Solute Sn atoms in NV₂ (P3̄1m) (element-rich limits at μ_i = μ_i(pure element) or where a vacancy formation energy reaches zero, other compounds neglected) was studied in PBEsol on r2SCAN geometries (remark: not checked against measurements), where its equilibrium activation energy for diffusion by the interstitial mechanism, relative to its most stable site (V-rich limit) equals 5.39 eV and its equilibrium activation energy for diffusion by the interstitial mechanism, relative to its most stable site (N-rich limit) equals 7.08 eV.
Within HSE06, C on O's site next to interstitial Li in monoclinic HfO2 (P21/c) (charge 0, spin 1/2, on the O site with 4 Hf at a mean 2.20 Å, about C1 symmetry, nucleus: O with 3 Hf at 2.04 to 2.15 Å, 2.9 Å from the atom with the most spin) is found to have a ¹⁷O A-tensor eigenvalue of smallest magnitude of -4.85 MHz, a principal component of A(¹⁷O) with the second-largest magnitude of -4.97 MHz, a ¹⁷O principal hyperfine coupling constant (largest in magnitude) of -18.9 MHz and a core-polarization contribution to the ¹⁷O isotropic hyperfine coupling constant of 3.65 MHz.
The band of the bend of SiH bonded to three Si (4 modes per cell) beside the reacting site before the step Ge2H6(g) → GeH3* + GeH3* (at two bonded surface atoms (bare Si and bare Ge)) on otherwise H-passivated (110) surface of Si (1.3 nm² surface cell) was studied in rev-vdW-DF2 (remark: not checked against measurements), where its surface-normal component of the infrared intensity per cell equals 2.3 km/mol.
Within r2SCAN+rVV10, NbN(100) from a bare start, with 5.2 N per nm² substituted, each by 3 F (0.78 nm² supercell) (remark: a rebuilt layer, which a real surface needn't reach; from a provisional projection; the slab may be too thin) is found to have an initial-state average ICOHP of the back bonds to N left unbroken, for surface Nb that gains 2 added F neighbours of -3.75 eV and an average Nb-N back-bond ICOHP after surface modification (unbroken bonds, surface Nb with 2 added F) of -4.23 eV.
Within r2SCAN, the Al-Co pair (Al on Cu's site and Co on Cu's site) in Cu (Fm-3m) (108-site supercell, 2.55 Å apart, on lattice sites 2.53 Å apart, sharing 4 host neighbours) is found to have a nearest Co–Cu separation of 2.52 angstrom and an off-center displacement of Co of 0.02 angstrom.
inward transport of atomic nitrogen at the silicon-terminated (112) facet of MoSi₂ in its tetragonal form (1.2 N/nm², most stable site at depth ≤ 2.15 Å → most stable site at 2.15–4.3 Å depth) was studied in BEEF-vdW on rescaled rev-vdW-DF2 geometries (remark: not checked against measurements; not the effective barrier, as the route passes a lower minimum that would trap the atom), where its energy of the saddle point relative to the starting site, without zero-point energy equals 1.37 eV.
Within r2SCAN ΔSCF on HSE06 geometries, an O atom (bonded to 1 Ge at 1.65 Å; 0.0 Å from the defect's centre; 5.1 Å into the amorphous GeO2 from the interface) at an O dangling bond (backed by one Ge) (charge -1; 5.1 Å into the amorphous GeO2 from the interface) in a stack of GeO2 on Ge(001) (remark: atoms' shifts narrowly missed their lab check; one small model of the interface) is found to have an O 1s BE shift vs. the same atom without the defect of -4.40 eV.
Within ωB97M-V//ωB97X-D3(BJ), the gas-phase dissociation LaCl2(OtBu)⁺ → LaCl(OtBu) + Cl⁺ (remark: not checked against measurements) is found to have an energy of dissociation at 0 K of 9.35 eV.
a near-interface Si dangling bond (three N neighbours) with an extra S, Si₃N₄ on polar-face GaN (depth 1.0 Å in a-Si₃N₄ from interface 2 with the N face (0001̄) of GaN) was studied in HSE06 (remark: one site in one model; the passivant also bonds to other atoms), where its net spin polarization N↑ − N↓ in charge state -1 equals 0.00 μB, its nearest-neighbor distance of the S atom, to Si, charge state -1 equals 2.075 angstrom and its IAO atomic charge of S for the defect in charge state -1 equals -0.49 e.
The reaction O-Ge(OEt)3* + Se(SiMe3)2 → O-Ge(OEt)2(Se(SiMe3))* + SiMe3(OEt) (ligand swap with a co-reactant; following O-H* + Ge(OEt)4 → O-Ge(OEt)3* + EtOH; the grafted Ge is bonded to one O of the surface) on low-cristobalite SiO₂(101) carrying 4.9 single (Q³) SiOH groups per 100 Å² (cell area 1.63 nm²) was studied in HSE06-D3(BJ)//r2SCAN+rVV10 (remark: not checked against measurements), where its reactant E_ad (negative for exothermic adsorption) equals -0.86 eV, its energy of the separated products relative to the separated reactants equals -0.63 eV, its overall reaction energy at the most favourable site found (isolated reactants → isolated products) equals -0.88 eV, its E(adsorbed products before desorption) − E(separated reactants) equals -1.11 eV and its energy of desorption of the volatile reaction product equals 0.48 eV.
Cl on O's site next to interstitial H in monoclinic ZrO2 (P21/c) (charge +1, spin 1/2, on the O site with 3 Zr at a mean 2.09 Å, about C1 symmetry, nucleus: Zr with 6 O at 2.11 to 2.27 Å and 1 Cl at 2.44 Å, with the most spin) was studied in HSE06 (remark: hardly checked against measurements for such a metal; this charge is never the stable one; much of the isotropic part may be the PAW potential's error; the isotropic part is numerically unsure by about 3 MHz; the orbital term is left out, and may be large; the isotropic part lacks core polarization), where its ⁹¹Zr isotropic hyperfine coupling constant equals 83.4 MHz.
the gas-phase ligand exchange SiH2(CH3)2 + BH3 → SiH3CH3 + BH2CH3 was studied in ωB97X-D3(BJ), where its ΔS_rxn at 298 K and 1 bar equals 18.0 J/(mol K) and its zero-point vibrational energy contribution to the heat of reaction equals 1.1 kJ mol⁻¹.